DFT results

[PBE0-D3(BJ)] gas-phase reaction ReCl2 → ReCl + Cl: initial-state Re-Cl bond length for the ligand that is lost = 2.277 Å, total bond order to the leaving ligand (Wiberg-Mayer analysis) = 0.78, relaxed bond force constant k_relaxed for the bond that dissociates = 254 N/m, atoms-in-molecules (AIM) charge on the leaving ligand in the reactant = -0.58 e, electronic dissociation energy to frozen fragments = 488 kJ/mol